First-principles data

crystal, space group, system, measured, theory, remark, result
CrS2 (chromium disulfide), Fd-3m, -, -, GGA-PBEsol, -, average DOS within approximately ±0.4 eV of the Fermi level 0.680 states/eV per atom; spin polarization near the Fermi level 77.20 %; largest on-site spin moment 2.116 μB
intermetallic MnZn3, P4/mmm, "+2.25% (100) biaxial strain, out-of-plane dimension fixed", "unstrained MnZn3 (α): ordered moment = 2.5 μB (for Mn, neutron diffraction)", revPBE, -, average DOS within approximately ±0.4 eV of the Fermi level 0.450 states/eV per atom; largest on-site spin moment 3.243 μB
Ti2S3Te, P3m1, constrained to the Mo2S3Te lattice, -, vdW-DF-cx, doubtful, average DOS within approximately ±0.4 eV of the Fermi level 0.607 states/eV per atom
Ta7NbC2N2, Pm, "-3.6% (010) biaxial strain, out-of-plane dimension fixed", -, GGA-PBEsol, -, "average DOS within approximately ±0.4 eV of the Fermi level 0.338 states/eV per atom; E_strain 79.39 meV/atom; average in-plane normal stress (+ tensile, − compressive) -28.66 GPa"
intermetallic TaNbW2, C2/m, "C2/m site ordering, fraction of unlike pairs = 44%", -, GGA-PBE, -, average DOS within approximately ±0.4 eV of the Fermi level 0.720 states/eV per atom; energy relative to the ordered P2/m structure -1.983 meV/atom
spinel CuRh2Se4, -, pressure: 5 GPa, -, GGA-PBEsol, -, average DOS within approximately ±0.4 eV of the Fermi level 0.421 states/eV per atom
WGeSi, Pm, (001) plane strained biaxially by +2%, -, r²SCAN, -, average DOS within approximately ±0.4 eV of the Fermi level 0.177 states/eV per atom
WTi3O8, C2/m, -1% biaxial strain in the (001) plane, -, DFT-LDA, -, average DOS within approximately ±0.4 eV of the Fermi level 0.490 states/eV per atom; largest on-site spin moment 0.000 μB
ruthenium cobalt silicide (RuCo4Si10), Immm, (001) plane strained biaxially by +0.75%, -, r²SCAN, -, average DOS within approximately ±0.4 eV of the Fermi level 0.389 states/eV per atom
ruthenium cobalt nickel silicide (RuCoNi2Si8), Cm, under uniaxial strain of +3% in the [100] direction, -, GGA-PBE, -, average DOS within approximately ±0.4 eV of the Fermi level 0.282 states/eV per atom
NbSiC2, R3m, -, -, GGA-PBE, -, average DOS within approximately ±0.4 eV of the Fermi level 0.414 states/eV per atom
Pd3Rh3SbBi5, Cm, under uniaxial strain of +1.2% in the [010] direction, -, GGA-PBE, -, average DOS within approximately ±0.4 eV of the Fermi level 0.587 states/eV per atom; E_strain 0.648 meV/atom; σ_uniaxial (tensile > 0) 0.869 GPa